When N diffusion toward the bulk at the (0001) face of Co in its ferromagnetic state (weakest-bound atom of a 4.2 atoms/nm² N adlayer (2 per supercell), from its preferred adsorption site to its preferred subsurface site in the top 2.15 Å, others still adsorbed) is calculated with RPBE on rescaled rev-vdW-DF2 geometries (remark: not checked against measurements; a lower route may have been missed), the effective barrier for the overall process, ZPE not included is 1.39 eV.
When the reaction N-H* + Ta(NtBu)(NEtMe)3 → N-Ta(NtBu)(NEtMe)2* + HNEtMe (first ligand exchange) on θ-TaN(0001), with a full layer of NH in the places of the next N (0.89 nm² cell) is calculated with r2SCAN+rVV10 (remark: this method missed its lab check on barriers; a higher saddle may lie on the way; crowded by its periodic images; includes a rearrangement after desorption; its electronic state is in doubt), the overall reaction barrier, maximum energy rise from any state to a subsequent state, including product desorption is 1.19 eV.
When the reaction Si-H* + SiH2(NMe2)2 → Si-SiH2(NMe2)* + HNMe2 (ligand exchange on a hydrogen-ended surface) on hydrogen-passivated Si(100)-2×1 surface with one H bonded to each dimer Si atom (1.18 nm² surface cell) is calculated with HSE06-D3(BJ)//r2SCAN+rVV10 (remark: not checked against measurements; a higher saddle may lie on the way; includes a rearrangement after desorption), the effective barrier with desorption included (largest climb from any state to a later one along the reaction path) is 0.90 eV.
When the etch step *TaOF + *F → TaOF2(g) (the Ta is an adatom, and takes F from the terrace) on (110) surface of tantalum carrying 0.8 F per nm² on the terrace (surface unit cell of 1.23 nm²) is calculated with RPBE//r2SCAN+rVV10 (remark: not checked against measurements; a higher saddle may lie on the way; its electronic state is in doubt; the open-shell product is less sure), the overall activation energy with desorption included, taken as the largest climb from any state to a later one is 3.34 eV.